Simulation summary

We ran B2GP-PLYP-D3(BJ)//ωB97X-D3(BJ) on gaseous MoOF⁻ (triplet, anion of: fluorooxomolybdenum) and found that its electronic energy of the quintet relative to the triplet is 0.47 eV.
When a Na_In center in hexagonal InN is calculated with DFT-r2SCAN (remark: this charge state isn't settled), the r_min(Na–N), charge state q = 0 is 2.31 angstrom, the magnitude of the Na displacement from its lattice site for defect charge 0 is 0.02 angstrom, the r_min(Na–N), charge state q = -1 is 2.29 angstrom and the magnitude of the Na displacement from its lattice site for defect charge -1 is 0.02 angstrom.
We ran DD-RSH-CAM on Si on As's site in alpha-As2Te3 (C2/m) (on the 4i site with 6 Te neighbours at a mean 2.87 Å) (remark: spin-orbit coupling matters here, and is left out; a charge may not be stable; this method missed its lab check) and found that its (+/0) defect level above the top of the valence band is 0.31 eV, its (+/0) defect level below the bottom of the conduction band is 0.29 eV, its (0/-) defect level above the top of the valence band is 0.36 eV and its (0/-) defect level below the bottom of the conduction band is 0.24 eV.
When near-interface oxygen vacancy in a-HfO2/a-InGaZn4O7 (2.0 Å into the amorphous InGaZn4O7 from interface 2, total charge +2, reaction: H in the O vacancy + H on a nearby anion → the vacancy + H2) is calculated with HISS (remark: one path at one site in one model; the H2 is bound to the site; not checked against measurements), the forward reaction barrier is 1.84 eV, the energy of the transition state relative to the final state is 0.77 eV and the energy of reaction (final minus initial state) is 1.07 eV.
When a C atom (bonded to 3 H and Si) of intact adsorbed SiMe2(NMe2)2 on bare cubic TaN(100), distorted (coverage 0.65 per nm²) is calculated with r²SCAN ΔSCF on r²SCAN+rVV10 geometries (remark: its lab check passed, but had no case like this; the thin slab distorts; the surface is metastable, as it has a lower form; partly dissociated, with a bond stretched by over 18%; the slab is probably too thin, so it may be 0.4 eV off; the hole is probably overscreened in this small cell), the carbon 1s electron binding energy below the Fermi level after calibration against a single experimental peak is 285.41 eV.
We ran optB88-vdW//r²SCAN+rVV10 on the reaction [CH3O3S]* + Ru(EtCp)2 → EtCp* + [CH3O3S]Ru(EtCp) (Ru(EtCp)2 = bis(ethylcyclopentadienyl)ruthenium) at a full inhibitor layer of methanesulfonic acid (bound by MeSO3H + OH* → CH3SO3* + H2O; 3.4 per nm²) on amorphous SiO2 surface bearing 4.1 OH groups per nm² (1.45 nm² periodic slab model) (remark: not checked against measurements; from a constrained structure, not a true saddle; one patch of a glass that a learned potential made; the constraint may raise the top; the slab has a lower form) and found that its TS energy relative to separated reactants is 2.42 eV and its activation barrier relative to the adsorbed state is 3.42 eV.
We ran PBEsol on r²SCAN geometries on an extra Al atom in amorphous MgAl2O4 (mean over cells' lowest sites) (remark: not checked against measurements; a learned potential made the glass; a charge between them is left out, as it didn't stay on the guest) and found that its (3+/+) defect level above the top of the valence band is 2.89 eV.
We ran PBEsol on HSE06 geometries on interstitial C next to interstitial N in diamond cubic Si (Fd-3m) (charge 0, spin 1/2, about Cs symmetry, nucleus: Si with 4 Si at 2.33 to 2.36 Å, 3.15 Å from the atom with the most spin, mean of 2 alike) (remark: the isotropic part lacks core polarization) and found that its A_iso(²⁹Si) is -25.1 MHz and its axial component b of the ²⁹Si hyperfine tensor (A∥ = a + 2b) is -4.27 MHz.
We ran HSE06 on r²SCAN geometries on an In atom (neighbours O at 2.05, 2.11, 2.11, 2.21 and 2.38 Å; nearest metal Ga at 3.02 Å; 2.8 Å from the defect) at an O vacancy holding one H (charge 0; as H on metal; the missing O was bonded to 3 In and 1 Zn; nearest metals In at 2.1 Å, Zn at 2.3 Å, In at 2.5 Å, In at 2.8 Å and Ga at 3.0 Å) in amorphous InGaZnO4 (remark: not checked against measurements; a learned potential made the glass; this method's Ga and In couplings were 30 to 70% too small in two measured radicals; the isotropic part lacks core polarization; this form is never the stable one in HSE06) and found that its isotropic hyperfine constant A_iso of ¹¹⁵In is 130 MHz, its ¹¹⁵In hyperfine interaction along the principal axis of weakest coupling is 126 MHz, its A_mid(¹¹⁵In) (hyperfine principal value of intermediate magnitude) is 127 MHz and its largest-magnitude principal value of the ¹¹⁵In hyperfine tensor is 136 MHz.
When aqueous-phase Ti–N bond scission by F⁻ in the model cluster Ti(OH)3-NH2 for the oxidised surface of titanium nitride (1 M etchant, 3 more waters treated explicitly, bond from the metal to the incoming group forms first) is calculated with B3LYP-D4/C-PCM (remark: this method missed its lab check; the metal has fewer neighbors than in many solids, so may react far more easily than its film; the metal may hold too few waters; ωB97M-V's barriers on metals are below measured ones), the Gibbs free energy increase at 25 °C between the two points that define the ωB97M-V barrier is 22.4 kJ mol⁻¹.
When wurtzite GaN co-doped with Ca (16.7% of cation sites) and Ti (16.7% of cation sites) (fully relaxed, single Ga32Ca8Ti8N48 SQS, single domain) is calculated with DFT (LDA) (remark: not checked against measurements), the elastic stiffness coefficient c11 (Voigt notation) is 264 GPa, the elastic stiffness coefficient c12 (Voigt notation) is 133 GPa, the elastic stiffness coefficient c13 (Voigt notation) is 115 GPa, the elastic stiffness coefficient c33 (Voigt notation) is 241 GPa and the elastic stiffness coefficient c44 (Voigt notation) is 67 GPa.
We ran r²SCAN ΔSCF on a C_N center in orthorhombic Si2N2O (Cmc21) (charge -1, atom: Si with 1 O at 1.65 Å, 1 C at 1.73 Å and 2 N at 1.75 to 1.76 Å, 1.7 Å from the defect) (remark: such values missed their lab check; the frozen core may make Si's shifts 10 to 20% too large) and found that its Si 2p XPS chemical shift relative to the defect-free host is -1.75 eV, its initial-state term of ΔEB(Si 2p) (defective minus perfect crystal) is -1.58 eV and its core-hole screening component of the silicon 2p XPS chemical shift vs. the defect-free crystal is -0.17 eV.